Calculated properties

crystal & case & method & remark & work function difference (coated minus uncoated) [eV] \\
\hline
bare Mo(110) & ordered monolayer of the carboxylic acid C5H10O2 (R-COOH → RCOO* + ½ H2, R = butyl), 4.09 molecules per nm², 2 per cell & BEEF-vdW on rev-vdW-DF2 geometries & this kind of calculation missed its lab check; such changes were mostly too negative; a carboxylate has bent over, and binds through its carbon too & -0.63 \\